Simulation summary

compound & system & theory & remark & mean static electronic polarizability [Å³] \\
\hline
gaseous TiClBr & name: bromochlorotitanium & ωB97M-V without VV10//ωB97X-D3(BJ) & not checked against measurements & 10.8 \\